DFT results

Compound & Symmetry & Functional & Heat of formation [eV atom⁻¹] \\
\hline
ordered Ba$_{0.75}$Sr$_{0.25}$Po & Pm-3m, #221 & HSE06 hybrid DFT & -1.8 \\